| crystal | space group | system | functional | result |
|---|---|---|---|---|
| LaFe5Al7 intermetallic | C2 | - | PBEsol+DMFT | largest lasting moment of a d shell in the paramagnet 1.583 μB; largest instantaneous moment of a d shell 2.216 μB |
| scandium hafnium nitride (Sc5Hf3N8) | R-3m | F substitutional on N (next to 2 Hf and 4 Sc), 1/16 substitution | DFT-PBEsol | substitution energy 0.15 eV |